Simulation summary

Pb₃S₂Se (P-3m1)
functional: RPBE
remark: doubtful
direction-averaged hole mass m_h (harmonic mean): 0.106 mₑ